Simulation summary

At the DD-RSH-CAM level, interstitial Ta in Mg3CdTe4 in P-43m (an ordered alloy) (remark: a lower state may be missing; this method missed its lab check on levels) shows a photoluminescence linewidth at 300 K for recombination of a valence-band hole with the defect in charge state +1 of 0.35 eV.

At the PBEsol on r2SCAN geometries level, the model's only O atom bonded to three Hf and three Ti in the amorphous HfO2 in a stack of amorphous HfO2 between TiN(111) electrodes with 5.2 more O per nm² (remark: atoms' shifts narrowly missed their lab check; one small model of the interface; the stack has a lower, rebuilt form; the shift's zero is unsure by a few tenths of an eV) shows an initial-state O 1s binding-energy shift (relative to the mean line 3 to 5.5 Å from the metal in the amorphous HfO2) of 0.62 eV.

According to PBEsol on HSE06 geometries, the complex formed by an Al-on-Hf substitution and an Al-on-Hf substitution (Al$_\text{Hf}$–Al$_\text{Hf}$) in ordered Hf$_{0.5}$Zr$_{0.5}$O$_2$ in Pc (polar orthorhombic phase, Hf and Zr in alternate (001) planes, charge -1, spin 1/2, about C1 symmetry, nucleus: O with 1 Al at 1.86 Å and 1 Zr at 2.22 Å, with the most spin) (remark: this charge is never the stable one) has a ¹⁷O isotropic hyperfine coupling constant of -27.6 MHz, a ¹⁷O anisotropic hfi parameter (A∥ − a)/2 of -91.8 MHz, a C$_Q$(¹⁷O) of -9.20 MHz and a Voronoi spin population of the atom of 0.601 electrons.

At the harmonic transition-state theory on RPBE//rev-vdW-DF2 level, the reaction Mo(N(CH3)2)2* + H* → Mo(N(CH3)2)* + HN(CH3)2* on Mo/Si-terminated tetragonal MoSi2(110) (remark: the saddle is only one stage's, and another may be higher; DFT didn't follow the whole path) shows a 200 °C forward rate constant per site at unit coverages, log10(k/s⁻¹) of 0.3, a 300 °C forward rate constant per site at unit coverages, log10(k/s⁻¹) of 2.5, a 400 °C forward rate constant per site at unit coverages, log10(k/s⁻¹) of 4.1 and a log10(k$_{rev}$/s⁻¹) at 300 °C, per site at unit coverages of 3.6.